Computed values

Ba8Ca7HgMo8F56 (P1) by r2SCAN+U => energy of formation -3.55 eV/atom